[BEEF-vdW] tetragonal yttrium scandium sulfide Y₄ScS₅ (I4/mmm), neutral sulfur vacancy defect (next to 6 Y), 50-atom host supercell: density of states within about 0.4 eV of the Fermi level = 0.505 states/eV per atom
[PET-OMAD-S (machine-learned potential)] orthorhombic Nb-Pd-Au compound NbPdAu₇ (Imm2): transverse speed of sound in a polycrystal = 1.251 km/s, elastic Debye temperature = 165.5 K
[hybrid DFT (HSE06)] LaY3Sc4O12 (Pm), Lu substituting for Sc (site 2 of 2), 1 in 8: calculated widest gap near the Fermi level = 6.093 eV, calculated gap between filled and empty levels = 6.093 eV
[hybrid DFT (HSE06)] rhombohedral manganese tungsten oxide Mn₃WO₆ (R3), silver-for-manganese substitution (site 2 of 3), substituted fraction x = 1/12 (remark: doubtful): calculated widest gap near the Fermi level = 2.167 eV
[DFT-LDA] Sn₂PtS₅Se, neutral tin vacancy defect (next to 6 S) in a sheet, 27-atom host supercell (remark: doubtful): electron affinity = 4.81 eV
[DFT (r2SCAN)] tetragonal HfZrGe₂As₂ (P4mm), neutral hafnium vacancy defect, 24-atom host supercell: mean outward shift of the defect site's first shell of neighbours = -0.003 Å, largest shift of a host atom = 0.225 Å
[r²SCAN+rVV10] Pt5Al (Cmmm), Au substituting for Pt (site 1 of 3), 1 in 30 (remark: doubtful: it includes the strain energy of another functional's geometry): substitution energy = 0.64 eV
[hybrid DFT (HSE06)] CdZn5S5Se (R3), neutral Se-on-Zn antisite (site 2 of 3), 24-atom cell: calculated widest gap near the Fermi level = 2.152 eV, calculated gap between filled and empty levels = 2.152 eV
[DFT (PBEsol)] monoclinic magnesium gallium aluminum nitride Mg₃GaAlN₄ (Cc), neutral magnesium vacancy defect (site 1 of 3), 36-atom host supercell (remark: doubtful: a label or description may not fit the structure that was computed): mean outward shift of the defect site's first shell of neighbours = 0.038 Å, largest shift of a host atom = 2.292 Å
[DFT (r2SCAN)] tetragonal Ni-Zr-Ti compound Ni₄ZrTi₃ (I4/mmm): calculated band gap = 0.00 eV
[r²SCAN+SOC] hexagonal Ta₄GaGeC₂(112̄0) (P6̄m2), film thickness 6.3 Å (remark: doubtful: it includes the strain energy of another functional's geometry): surface energy = 2.50 J/m²
[DFT (r2SCAN)] tetragonal Pd-Pt-Ni-Sn compound Pd₃PtNi₄Sn₈ (I4mm): volume = 18.0 Å³ per atom
[hybrid DFT (HSE06)] tetragonal Cr-Pd-Au compound CrPd₄Au₄(100) (I4/mmm), film thickness 8.4 Å (remark: not the ground state; doubtful: it includes the strain energy of another functional's geometry): surface energy = 1.33 J/m²
[DFT-LDA] monoclinic Ag-Zn-Al compound Ag₂Zn₃Al₂ (C2/m), neutral boron in an interstitial position, 28-atom host supercell: density of states within about 0.4 eV of the Fermi level = 0.314 states/eV per atom
[DFT (r2SCAN)] cubic Ta-Fe-Ir compound Ta₆FeIr (Pm3̄): Poisson's ratio (Hill average) = 0.289, longitudinal speed of sound in a polycrystal = 4.912 km/s, transverse speed of sound in a polycrystal = 2.674 km/s, elastic Debye temperature = 348.4 K
[hybrid DFT (HSE06)] cubic nickel aluminum oxide NiAl₂O₄ (Fd3̄m), molybdenum-for-nickel substitution, substituted fraction x = 1/4: net spin moment of the cell = 6.011 μB, largest spin moment on one atom = 1.663 μB